Simulation summary

## SrZrO3 [P4mm], at 5 GPa
MACE-MPA-0 (machine-learned potential) results
H − H(Pm-3m): -3.35 meV/atom